Computed values

α-cristobalite SiO2(101) surface with 4.9 single silanol groups per nm², band of the Si-O stretch of OH bonded to Hf and Si (one mode per cell) at the reacting site before the step O-HfBr3* + H2S → O-HfBr2(SH)* + HBr (earlier: HfBr4 binds at O-H and loses Br as HBr), 1.6 nm² cell | rev-vdW-DF2 (remark: such values missed their lab check in r2SCAN+rVV10; less sure, as it couples to atoms that were held) | harmonic wavenumber 796 cm-1